First-principles data

* SiO₂(101) (α-cristobalite, 4.9 single silanols/nm²), band of the rock of CH3 bonded to Si (the lower in wavenumber of 2 such; 3 modes per cell) at the reacting site after the step O-H* + SiMe3(NC4H8) → O-SiMe2(NC4H8)* + CH4, slab model with a cell area of 1.6 nm²: rev-vdW-DF2 (remark: not checked against measurements; the product may have lower forms; less sure, as it couples to atoms that were held) infrared intensity (per cell, field normal to the surface) 7.3 km/mol